Computed values

Crystal & Space group & Method & Result \\
\hline
rhombohedral FeRhO₃ & R3m, rhombohedral & r2SCAN+U & magnetisation with spins free to turn 0.00 T; net moment per magnetic atom with spins free to turn 0.00 μB \\
orthorhombic Zn₃GeO₄ & P2₁2₁2₁, orthorhombic & r²SCAN & density 5.29 g/cm³; cohesive energy 4.02 eV/atom \\
monoclinic C₂NF₃ & P2₁/c, monoclinic & HSE06+D3 & net magnetic moment 0.00 μB/atom \\
tetragonal Sr₃Tc₂O₇ & I4/mmm, tetragonal & HSE & net magnetic moment 0.00 μB/atom \\